| crystal | space group | theory | lowest zone-center optical phonon frequency (negative if imaginary) [cm-1] |
|---|---|---|---|
| Nb3WCN3 | #156 | MACE-MPA-0 (machine-learned potential) | 82.43 |